{"compound": "WSnO4", "space_group": "Pnna", "system": "+0.75% biaxial strain in the (100) plane", "method": "PBEsol", "lowest optical phonon at the zone centre (negative if imaginary) [cm⁻¹]": 25.75}
{"compound": "PdSn", "space_group": "Cmcm", "method": "r2SCAN", "lowest optical phonon at the zone centre (negative if imaginary) [cm⁻¹]": 66.72}
{"compound": "SrSnF6", "space_group": "P312", "system": "+5.4% shear strain between [11-20] and [1-100]", "method": "PBEsol", "lowest optical phonon at the zone centre (negative if imaginary) [cm⁻¹]": 55.94, "mean electronic relative permittivity": 2.064, "long-wavelength refractive index (mean over directions)": 1.437}
{"compound": "Mg2ZnO3", "space_group": "I4/mmm", "system": "at 16 GPa", "method": "PBEsol", "lowest optical phonon at the zone centre (negative if imaginary) [cm⁻¹]": 167.9, "mean lattice thermal conductivity at 300 K [W/(m K)]": 36.38, "lattice thermal conductivity across the c axis at 300 K [W/(m K)]": 41.78, "mean lattice thermal conductivity at 300 K with a single isotope of each element [W/(m K)]": 38.48}
{"compound": "Y2Se3", "space_group": "P-3m1", "method": "HSE12", "lowest optical phonon at the zone centre (negative if imaginary) [cm⁻¹]": 74.37}
{"compound": "MgS", "space_group": "R3m", "method": "r²SCAN+D3(BJ)-ATM", "lowest optical phonon at the zone centre (negative if imaginary) [cm⁻¹]": 78.30, "mean electronic relative permittivity": 3.764, "long-wavelength refractive index (mean over directions)": 1.940, "birefringence (extraordinary less ordinary index)": 0.015, "measured": "MgS (Fm-3m): refractive index = 2.271 (at 589 nm, 298 K); MgS (rock-salt, Fm-3m): electronic permittivity = 5.11"}
{"compound": "TiCo4Pt", "space_group": "F-43m", "method": "SevenNet-l3i5 (machine-learned potential)", "lowest optical phonon at the zone centre (negative if imaginary) [cm⁻¹]": -89.61}
{"compound": "Pb2Sn2Se2STe", "space_group": "Cm", "system": "+2% biaxial strain in the (001) plane", "method": "PBEsol", "remark": "doubtful: differences from other cells or methods may come from unequal k-meshes, smearings or other settings", "lowest optical phonon at the zone centre (negative if imaginary) [cm⁻¹]": -47.53}
{"compound": "NiCuSn4", "space_group": "P4/mmm", "method": "PBEsol", "lowest optical phonon at the zone centre (negative if imaginary) [cm⁻¹]": 61.33}
{"compound": "Rh5Sb3", "space_group": "Cmmm", "method": "HSE06", "lowest optical phonon at the zone centre (negative if imaginary) [cm⁻¹]": -76.41}
{"compound": "P", "space_group": "P2/m", "system": "+1% uniaxial strain along [010], other dimensions held", "method": "rVV10", "lowest optical phonon at the zone centre (negative if imaginary) [cm⁻¹]": 146.7}
{"compound": "Ag3HfF7", "space_group": "Cm", "method": "r2SCAN", "lowest optical phonon at the zone centre (negative if imaginary) [cm⁻¹]": 19.81}